amorphous InGaZnO4 surface with 6.9 OH groups per nm², band of the symmetric Si-H stretch of SiH2 bonded to two O (one mode per cell) at the reacting site after the step O-SiH3* + H2O → O-SiH2(OH)* + H2 (earlier: SiH3(NiPr2) binds at O-H and loses NiPr2 as HNiPr2), A_cell = 1.2 nm²
functional: r2SCAN+rVV10
remark: one small patch, and a learned potential made the glass; the product may have lower forms
mean length of the stretching bonds: 1.493 Å
Cartesian force constant between the bond's two atoms (along the bond): 15.0 eV/Å²

α-cristobalite SiO2(101) with 4.9 single silanols per nm², band of the O-H stretch of weakly hydrogen-bonded OH bonded to Si (the higher in wavenumber of 2 such; 2 modes per cell) at the reacting site after the step O-SiMe3* + AlCl3 → O-AlCl2* + SiMe3Cl (earlier: SiMe3(NMe2) binds at O-H and loses NMe2 as HNMe2), 1.6 nm² cell
functional: rev-vdW-DF2
remark: the product may have lower forms
mean length of the stretching bonds: 0.977 Å

amorphous HfO2 surface with 6.7 OH groups per nm², band of the O-H stretch of weakly hydrogen-bonded OH bonded to two Hf (the lower in wavenumber of 2 such; one mode per cell) at the reacting site after the step O-H* + HfCl4 → O-HfCl3* + HCl, A_cell = 1.2 nm²
functional: GGA-PBEsol
remark: one small patch, and a learned potential made the glass; the product may have lower forms
mean length of the stretching bonds: 0.984 Å

amorphous Si3N4 surface carrying 4.3 × 10¹⁴ NH2/cm² and 4.3 × 10¹⁴ NH/cm², band of the N-H stretch of NH bonded to two Si (one mode per cell) at the reacting site before the step N-H* + Hf(NMe2)4 → N-Hf(NMe2)3* + HNMe2, A_cell = 1.2 nm²
functional: r2SCAN+rVV10
remark: one small patch, and a learned potential made the glass
mean length of the stretching bonds: 1.011 Å
Cartesian force constant between the bond's two atoms (along the bond): 42.1 eV/Å²

bare Mo(110) surface, band of the antisymmetric Mo-C stretch of C bonded to Co, three Mo and O (the higher in wavenumber of 2 such; one mode per cell) at the reacting site after the step CoCp(CO)2 → Co(C5H5)(CO)* + CO*, A_cell = 1.1 nm²
functional: r2SCAN+rVV10
remark: the product may have lower forms
mean length of the stretching bonds: 2.126 Å
Cartesian force constant between the bond's two atoms (along the bond): 5.4 eV/Å²
share of the named motion in the band: 36 %

hydroxylated α-Al2O3(0001), with 15.3 bridging OH per nm², band of the Al-O stretch of OH bonded to two Al (mixed with the bend of OH bonded to two Al; 3 modes per cell) at the reacting site after the step O-H* + O-MoF5* → (O)2MoF4* + HF (earlier: MoF6 binds at O-H and loses F as HF), 1.4 nm² cell
functional: r2SCAN+rVV10
remark: the product may have lower forms
mean length of the stretching bonds: 1.798 Å
Cartesian force constant between the bond's two atoms (along the bond): 12.2 eV/Å²

pristine Si(100) in the p(2×2) asymmetric-dimer structure, band of the Si-O stretch of O bonded to Mo and Si (one mode per cell) at the reacting site after the step MoO2Cl2 → MoO2Cl* + Cl*, A_cell = 1.2 nm²
functional: GGA-PBEsol
remark: the product may have lower forms
mean length of the stretching bonds: 1.689 Å

bare Ir(111) surface, band of the C-H stretch of CH bonded to two C and Ru (the higher in wavenumber of 2 such; 6 modes per cell) at the reacting site after the step Ru(EtCp)2 → C14H17Ru* + H* (Ru(EtCp)2 dissociates at a C-H bond of an ethyl's CH3), A_cell = 1.0 nm²
functional: GGA-PBEsol
remark: the product may have lower forms
mean length of the stretching bonds: 1.091 Å

bare Ru(0001), band of the O-C stretch of CH2 bonded to O and Ru (mixed with the wag of CH2 bonded to O and Ru; one mode per cell) at the reacting site after the step OMe* → H2C=O* + H* (earlier: OMe is adsorbed alone), 1.0 nm² cell
functional: GGA-PBEsol
remark: the product may have lower forms
mean length of the stretching bonds: 1.399 Å